TaMoS₄ in P6̄m2, hexagonal by rev-vdW-DF2 → elastic modulus C33 65.75 GPa, elastic modulus C44 12.40 GPa
ZrVN₂ in P3̄m1, trigonal by r2SCAN → average DOS within approximately ±0.2 eV of the Fermi level 0.329 states/eV per atom, Fermi velocity averaged over the Fermi surface 3.982 10⁵ m/s, spin polarization ratio near the Fermi energy 43.71 %, maximum local spin moment 1.229 μ_B
CdHgSTe in P3m1, trigonal by HSE06 → calculated band-gap energy 0.39 eV
InBGe in P63/mmc by PBE (remark: doubtful) → average DOS within approximately ±0.2 eV of the Fermi level 0.214 states/eV per atom
Sc₂MoN₂O₂ in P6̄m2, hexagonal, at 2.5 GPa by PBE+U → calculated band-gap energy 0.00 eV
GeSi13 in R3m, -1% uniaxial strain along [1-100] by GFN1-xTB (tight binding) → elastic strain energy 0.844 meV per atom, axial stress under uniaxial loading (tensile positive) -1.223 GPa
ScInN2 in R-3m, +2.4% uniaxial strain along [1-100], other dimensions held by PBE → lowest optical phonon frequency at Γ (imaginary shown as negative) 110.1 cm^-1, average high-frequency dielectric constant 9.476
PdAgCu₂ in P4/mmm, tetragonal by PBE → volume 14.2 Å^3/atom
KScO₂ in R3̄m, rhombohedral, (0001) plane strained biaxially by -1.6% by PBE → elastic strain energy 6.438 meV per atom, average in-plane normal stress (+ tensile, − compressive) -4.431 GPa
CrHfF₇ in P2₁, monoclinic by PBE+U → volume 14.8 Å^3/atom
Co3Pd in R-3m by PET-OMat-S (machine-learned potential) → Voigt–Reuss–Hill shear modulus 88.10 GPa, modulus of elasticity (Hill average) 228.1 GPa, elastic modulus C11 334.6 GPa, elastic modulus C12 134.3 GPa, elastic modulus C13 96.03 GPa, elastic modulus C33 341.7 GPa
AcN in P6₃mc, hexagonal by PBEsol → Voigt–Reuss–Hill shear modulus 16.71 GPa, modulus of elasticity (Hill average) 46.95 GPa, elastic modulus C11 110.9 GPa, elastic modulus C12 87.61 GPa, elastic modulus C13 71.20 GPa, elastic modulus C33 82.30 GPa